| formula | symmetry | method | remark | enthalpy of mixing ΔH_mix from the I4/mmm end members Sr4Bi2S and Ba4Bi2S [meV atom⁻¹] |
|---|---|---|---|---|
| Ba3SrBi2S | Immm | r2SCAN+SOC | doubtful: the cell and its end members may not have kept one structure | -29.68 |